Au5Ga2Sn2 (C2/m) by DFT (r2SCAN) -> density of states at the Fermi level 0.39 per eV per atom
CLa2NiZn (P4/mmm) by DFT (r2SCAN) -> density of states at the Fermi level 0.75 per eV per atom
Ag5TeO6 (C2/m) by DFT (r2SCAN) -> density of states at the Fermi level 0.21 per eV per atom
Ba2AgGa4Ge3 (P-4m2) by DFT (r2SCAN) -> density of states at the Fermi level 0.37 per eV per atom
Ca2Pt4AuSi3 (P-4m2) by DFT (r2SCAN) -> density of states at the Fermi level 0.49 per eV per atom
In2Nb3S6 (R32) by r2SCAN+rVV10 -> density of states at the Fermi level 0.27 per eV per atom
Y3PtGa3 (C2/m) by DFT (r2SCAN) -> density of states at the Fermi level 0.47 per eV per atom
CaGa4Ni6 (P-6m2) by DFT (r2SCAN) -> density of states at the Fermi level 0.46 per eV per atom
Sc4NiRh3 (P4/mmm) by DFT (r2SCAN) -> density of states at the Fermi level 0.48 per eV per atom
Al3Au4Sn (Pmm2) by DFT (r2SCAN) -> density of states at the Fermi level 0.27 per eV per atom
Ga5IrSc2 (I4/mmm) by DFT (r2SCAN) -> density of states at the Fermi level 0.42 per eV per atom
Co4NiSc5 (P4/mmm) by DFT (r2SCAN) -> density of states at the Fermi level 0.37 per eV per atom
Ru6SiV5 (P2/m) by DFT (r2SCAN) -> density of states at the Fermi level 0.63 per eV per atom
La12MgNi5 (Immm) by DFT (r2SCAN) -> density of states at the Fermi level 0.91 per eV per atom
Al2Pd3Pt3 (Pmmm) by DFT (r2SCAN) -> density of states at the Fermi level 0.81 per eV per atom
Ga2LaMgPd (Imm2) by DFT (r2SCAN) -> density of states at the Fermi level 0.45 per eV per atom
GeMg8Pt2 (C2/m) by DFT (r2SCAN) -> density of states at the Fermi level 0.30 per eV per atom
B2CuIr5Mg2 (P4/mbm) by DFT (r2SCAN) -> density of states at the Fermi level 0.38 per eV per atom
Hf4CuAu (P4/mmm) by DFT (r2SCAN) -> density of states at the Fermi level 0.48 per eV per atom
B2Cs3O6Sr (P-3m1) by DFT (r2SCAN) -> density of states at the Fermi level 0.50 per eV per atom
CEu2O7V (P-1) by DFT (r2SCAN) -> density of states at the Fermi level 0.93 per eV per atom
FeNb6Ni (Pm-3) by DFT (r2SCAN) -> density of states at the Fermi level 0.97 per eV per atom
AgPt6Ta (P4/mmm) by DFT (r2SCAN) -> density of states at the Fermi level 0.74 per eV per atom
La2Mg16Pd (R3m) by DFT (r2SCAN) -> density of states at the Fermi level 0.56 per eV per atom